compound  symmetry  case  functional  remark  largest spin moment on one atom [μB]
Sr₂FeO₄(001) surface  I4/mmm  12.4 Å film  GGA-PBE  -  2.768
InAl₂As₂Sb  Imm2  lead replacing aluminum (next to 4 As), 1 in 10  HSE03  -  0.091
Ti₃VO₈  C2/m  -  GGA-PBEsol  -  0.659
A15 vanadium-gallium  -  -  GGA-PBE  -  0.178
CuZnO₂  -  slab model of the (110) surface, about 8 Å thick ({110} on the underlying tetragonal axes), with Pb for the outermost Cu  DFT-LDA  -  0.479
BaCo₂As₂(101) surface  I4/mmm  7.3 Å film  GGA-PBE  doubtful  0.000
NiPtCo₂O₄  P2/m  -  GGA-PBE  doubtful  0.378
L12-ordered NiPt₃  -  -  HSE  doubtful: the k-mesh, or the interpolation on it, may be too coarse  1.420